First-principles data

Ga3Se4 [P-1] by r²SCAN+rVV10 -> formation energy -0.66 eV per atom
Co3Ag3Sb4 [P4/mmm] by r²SCAN+rVV10 -> formation energy 0.27 eV per atom